DFT results

compound	space group	functional	result
CuAuGe	I-4m2, #119	r2SCAN	D_calc 10.55 g/cm³; E_hull (compound itself excluded from the hull) 92 meV/atom; atomisation energy per atom 3.68 eV atom⁻¹; N(E_F) 0.21 per eV per atom
Hf4PtSi5	P2_1/m, #11	r2SCAN	D_calc 10.53 g/cm³; E_hull (compound itself excluded from the hull) 60 meV/atom; atomisation energy per atom 6.25 eV atom⁻¹; N(E_F) 0.20 per eV per atom
Mo6Fe5BeB6	Pmn21	r2SCAN	D_calc 8.31 g/cm³; E_hull (compound itself excluded from the hull) 56 meV/atom; atomisation energy per atom 5.79 eV atom⁻¹; N(E_F) 0.43 per eV per atom
Cu3Zn2O5	C2/m, #12	r2SCAN	D_calc 6.68 g/cm³; E_hull (compound itself excluded from the hull) 78 meV/atom; atomisation energy per atom 3.92 eV atom⁻¹
CuHfO3	P-1, #2	r2SCAN	D_calc 7.46 g/cm³; E_hull (compound itself excluded from the hull) 149 meV/atom; atomisation energy per atom 6.20 eV atom⁻¹
Ti2Zn5Sn	P4/mmm, #123	r2SCAN	D_calc 7.23 g/cm³; atomisation energy per atom 2.75 eV atom⁻¹; N(E_F) 0.396 per eV per atom
SrZnAl2S5	Pna21	r2SCAN	D_calc 2.70 g/cm³; E_hull (compound itself excluded from the hull) 125 meV/atom; atomisation energy per atom 4.22 eV atom⁻¹
MnFeO2(OH)	Pnma, #62	r²SCAN+U+rVV10	D_calc 4.59 g/cm³; E_hull (compound itself excluded from the hull) 42 meV/atom
LaNiB	Pnma, #62	r2SCAN	D_calc 6.74 g/cm³; E_hull (compound itself excluded from the hull) 77 meV/atom; atomisation energy per atom 5.28 eV atom⁻¹; N(E_F) 0.49 per eV per atom
RuSiO4	P2_1, #4	r2SCAN	D_calc 4.75 g/cm³; E_hull (compound itself excluded from the hull) 72 meV/atom; atomisation energy per atom 5.76 eV atom⁻¹; N(E_F) 0.12 per eV per atom
PtTe	P4_2/mmc, #131	r2SCAN	D_calc 10.09 g/cm³; atomisation energy per atom 4.29 eV atom⁻¹; N(E_F) 0.086 per eV per atom
Li3MnAl2NbO7	Pc, #7	r2SCAN	D_calc 4.43 g/cm³; E_hull (compound itself excluded from the hull) 36 meV/atom; atomisation energy per atom 5.64 eV atom⁻¹